Simulation summary

With rev-vdW-DF2, we obtain for GeSi3C [R3m] (under biaxial strain of +3.6% in the (0001) plane) a DOS within ~0.2 eV of EF of 0.055 states/eV per atom, an E(ε) − E(0) of 26.66 meV atom⁻¹ and a mean in-plane stress (negative in compression) of 6.643 GPa.
Calculations on intermetallic LaIn3 [Pm-3m] with r2SCAN yield a DOS within ~0.2 eV of EF of 0.499 states/eV per atom, a G_VRH of 30.62 GPa, a Young's modulus E in the Hill approximation of 77.69 GPa, an elastic stiffness constant C11 of 93.99 GPa, an elastic stiffness constant C12 of 36.99 GPa and an elastic stiffness constant C44 of 32.12 GPa.
Calculations on intermetallic Pd2Au [P63/mmc] (at 6 gigapascals) with LDA yield a DOS within ~0.2 eV of EF of 1.326 states/eV per atom.
Calculations on L12 AuAg3 with PW91 yield a DOS within ~0.2 eV of EF of 0.305 states/eV per atom.
Calculations on A15 V3Ga [Pm-3n] with PBEsol yield a DOS within ~0.2 eV of EF of 1.833 states/eV per atom.
With rSCAN, we obtain for ZrTiNi2Si4 [Pm] (+4.5% biaxial strain in the (010) plane, other dimensions held) a DOS within ~0.2 eV of EF of 0.323 states/eV per atom.
With PW91, we obtain for Hg3Bi2 [P-3m1] (on the lattice of Au3Bi2) a DOS within ~0.2 eV of EF of 0.407 states/eV per atom.
With GFN1-xTB (tight binding), we obtain for SnGe6C [P3m1] (+3% [0001] uniaxial strain, lateral dimensions fixed) a DOS within ~0.2 eV of EF of 0.156 states/eV per atom, an E(ε) − E(0) of 7.289 meV atom⁻¹ and a uniaxial stress (tension positive) of 3.567 GPa.
With PBE, we obtain for Hf2Ge [I4/mcm] (+1.5% biaxial strain in the (100) plane) a DOS within ~0.2 eV of EF of 0.411 states/eV per atom, an E(ε) − E(0) of 7.485 meV atom⁻¹ and a mean in-plane stress (negative in compression) of 3.848 GPa.
With SCAN, we obtain for WVS2Se2 [P3m1] ((0001) biaxial strain, ε∥ = +2%, ε⊥ = 0) a DOS within ~0.2 eV of EF of 0.128 states/eV per atom, a degree of spin polarisation around EF of -25.85 % and a max. atomic spin moment ms of 1.072 μB.
Calculations on L11 PtCu [R-3m] with PBEsol (remark: doubtful) yield a DOS within ~0.2 eV of EF of 0.422 states/eV per atom.
Calculations on HfTi3Si2Ge2 [Pm] (-2% uniaxial strain along [100]) with PBEsol yield a DOS within ~0.2 eV of EF of 0.278 states/eV per atom, an E(ε) − E(0) of 5.268 meV atom⁻¹ and a uniaxial stress (tension positive) of -5.132 GPa.
With LDA, we obtain for SiC3 [Pmm2] (at 8 GPa) (remark: doubtful: it relaxed to a cell whose proportions differ from the given one's by over 8%) a DOS within ~0.2 eV of EF of 0.134 states/eV per atom.
With PBEsol, we obtain for palladium nickel platinum germanide (Pd2NiPtGe4) [Pm] (under biaxial strain of -2.4% in the (001) plane) a DOS within ~0.2 eV of EF of 0.345 states/eV per atom, an E(ε) − E(0) of 11.87 meV atom⁻¹ and a mean in-plane stress (negative in compression) of -5.152 GPa.
Calculations on Sn5Si3 [P1] (-0.8% biaxial strain in the (001) plane) with PBEsol yield a DOS within ~0.2 eV of EF of 0.286 states/eV per atom, an E(ε) − E(0) of 0.994 meV atom⁻¹ and a mean in-plane stress (negative in compression) of -0.782 GPa.
With PBE, we obtain for ruthenium cobalt platinum silicide (RuCoPtSi6) [P3m1] (under +1.5% shear between [1-100] and [0001]) a DOS within ~0.2 eV of EF of 0.382 states/eV per atom.
With optB86b-vdW, we obtain for ordered Si0.5Ge0.3Sn0.2 [R3m] (+1.2% [0001] uniaxial strain) a DOS within ~0.2 eV of EF of 0.045 states/eV per atom.
With rSCAN, we obtain for PbZrNBi [P3m1] a DOS within ~0.2 eV of EF of 0.391 states/eV per atom and a mean Fermi velocity ⟨vF⟩ of 8.789 10⁵ m/s.
With PBE, we obtain for intermetallic Au5Sn [R32] a DOS within ~0.2 eV of EF of 0.284 states/eV per atom.
Calculations on Sc3CoBC3 [Cm] (+1.5% [100] uniaxial strain, lateral dimensions fixed) with LDA yield a DOS within ~0.2 eV of EF of 0.436 states/eV per atom, an E(ε) − E(0) of 2.440 meV atom⁻¹ and a uniaxial stress (tension positive) of 4.980 GPa.
With LDA, we obtain for P [Cmce] (at 2 gigapascals) a DOS within ~0.2 eV of EF of 0.120 states/eV per atom.
With PBE, we obtain for zirconium niobium nitride (Zr4Nb2N3) [C2/m] a DOS within ~0.2 eV of EF of 0.690 states/eV per atom.
Calculations on tantalum molybdenum sulfide (TaMoS4) [P-6m2] (under biaxial strain of -3.6% in the (0001) plane) with optB88-vdW yield a DOS within ~0.2 eV of EF of 0.390 states/eV per atom.
Calculations on intermetallic RuNi3 [Pmmn] (under +1.12% shear between [001] and [100]) with PBEsol yield a DOS within ~0.2 eV of EF of 1.810 states/eV per atom, an E(ε) − E(0) of 0.312 meV atom⁻¹ and a shearing stress (τ) of 0.795 GPa.
With LDA, we obtain for intermetallic Cd3Y2In3 [P-6m2] a DOS within ~0.2 eV of EF of 0.553 states/eV per atom.
With rVV10, we obtain for Zr3Ag4Ge2 [P-62m] (-2% biaxial strain in the (0001) plane) a DOS within ~0.2 eV of EF of 0.418 states/eV per atom.
Calculations on B2NAs [C2/m] with LDA yield a DOS within ~0.2 eV of EF of 0.148 states/eV per atom.
With LDA, we obtain for intermetallic CoCu [P-6m2] (under biaxial strain of +1.6% in the (10-10) plane) a DOS within ~0.2 eV of EF of 1.147 states/eV per atom, a mean Fermi velocity ⟨vF⟩ of 2.961 10⁵ m/s, a degree of spin polarisation around EF of -68.70 % and a max. atomic spin moment ms of 1.585 μB.
Calculations on ReMn5Pt2 [P4/mmm] (+1.5% biaxial strain in the (001) plane) with LDA yield a DOS within ~0.2 eV of EF of 0.832 states/eV per atom, a degree of spin polarisation around EF of -8.93 % and a max. atomic spin moment ms of 2.937 μB.
With PBE, we obtain for potassium copper gold oxide (KCu2AuO2) [Imm2] (remark: doubtful) a DOS within ~0.2 eV of EF of 0.162 states/eV per atom.
With PBEsol, we obtain for intermetallic NiCd3 [Pm-3m] (in the unit cell of PdCd3) a DOS within ~0.2 eV of EF of 0.431 states/eV per atom, a mean Fermi velocity ⟨vF⟩ of 8.721 10⁵ m/s and a max. atomic spin moment ms of 0.000 μB.
Calculations on ordered ReS0.5Se0.5Te [P3m1] (in the unit cell of W2SSeTe2) with PBEsol yield a DOS within ~0.2 eV of EF of 0.941 states/eV per atom and a max. atomic spin moment ms of 0.000 μB.